1. m-HfO2 (100) slab in vacuum (P21/c, 6 cation layers), 27 Å² surface cell, 2 H2O added to each of the top and bottom faces: HSE06 on r²SCAN+rVV10 geometries (remark: not checked against measurements; sensitive to the arrangement of H) vacuum-level difference ΔE_vac between the two sides (absolute value) 0.00 eV, ionisation energy change ΔIE from the bare film (bulk band-edge reference, two-face average) -0.74 eV